Calculated properties

According to r2SCAN on HSE06 geometries, the Va$_{\mathrm{Si}}$–N$_{\mathrm{Si}}$ pair in diamond cubic Si (space group Fd$\bar{3}$m, No. 227) (charge 0, spin 1/2, about Cs symmetry, nucleus: Si with 4 Si at 2.36 Å, 3.8 Å from the atom with the most spin) (remark: the isotropic part lacks core polarization) has an isotropic hyperfine interaction with the ²⁹Si nucleus of -29.0 MHz and a ²⁹Si dipolar hyperfine coupling T (A∥ = a$_{iso}$ + 2T) of -4.75 MHz.